formula; space group; functional; result
Fr3PaF8; I4/mmm, tetragonal; r2SCAN; "average QTAIM charge of Fr 0.95 e; average QTAIM charge of Pa 3.28 e; average QTAIM charge of F -0.77 e"
KAg4Hg3F12; Im-3; r2SCAN; average volume per atom 16.3 Å3/atom
Cs3SmP2S8; P2_1/c, monoclinic; r²SCAN+rVV10; "m_e* (DOS) 1.4 m_e; effective conduction band density of states (300 K) 4e+19 per cm³; energy separation between the two lowest conduction bands 0.00 eV; effective hole mass 2.0 m_e; m*_DOS,h 3.3 m_e; VB effective density of states at 300 K 1.5e+20 per cm³"
Ca3Au2Zn4; C2/m; r2SCAN; "unscreened Drude plasma energy 5.65 eV; minimum principal-axis bare plasma energy ħω_p,min 5.06 eV; lowest volume plasmon energy E_p 3.99 eV; width of the transparency window above the plasmon 0.00 eV; −ε′/ε″ (633 nm) 1.6; absorptance averaged over the solar spectrum in the opaque limit 25 %"
RbEuW2O8; C2/c, monoclinic; r²SCAN shifted to the HSE06 gap; "photon energy hν at the 1 per micron onset of direct absorption 3.36 eV; computed absorption onset relative to the band gap 0.04 eV; photon energy hν at the 10 per micron onset of direct absorption 3.68 eV; direct absorption coefficient at 589 nm 0.00 per μm; maximum theoretical PV efficiency for a 0.5-micrometer-thick absorber (direct absorption only) 1.9 %"
TeSe5; C2, monoclinic; r²SCAN+rVV10; "elastic constant C11 23.1 GPa; elastic constant C12 9.5 GPa; elastic constant C13 22.7 GPa; elastic constant C22 25.3 GPa; elastic constant C23 21.5 GPa; elastic constant C33 84.3 GPa"
MgUCl6; C2/m, monoclinic; r²SCAN+rVV10; local magnetic moment on U 1.87 μ_B
Sc6GeAs2S3; C2/m, monoclinic; r2SCAN; "shear modulus 64.3 GPa; elastic modulus (E) 157 GPa; Poisson's ratio 0.22; theoretical density 4.23 g/cm3; bulk modulus of elasticity 93.2 GPa; universal elastic anisotropy index 0.32"